Computed values

r²SCAN gives tetragonal RaZn2O3 (I4/mmm, tetragonal) an average Bader volume per Ra atom of 25.3 Å^3, an average Bader volume per Zn atom of 9.3 Å^3 and an average Bader volume per O atom of 13.0 Å^3. r2SCAN+U+rVV10 gives triclinic BiFe2Si2O9 (P1, triclinic) a shortest Si–O bond length of 1.60 angstrom, a shortest Fe–O bond length of 1.73 angstrom and a shortest Bi–O bond length of 2.11 angstrom. r²SCAN gives orthorhombic VRh4Zn3 (Pmmm, orthorhombic) a shear modulus μ of 72.0 GPa, a Young modulus of 193 GPa, a Poisson's ratio σ of 0.34, a crystal density of 10.2 g/cm3, a bulk modulus under hydrostatic loading of 203 GPa and a universal anisotropic index of 0.98. r²SCAN predicts that monoclinic Yb2MgReO6 (P2_1/c, monoclinic) has a magnetization M of 0.10 μ_B/atom.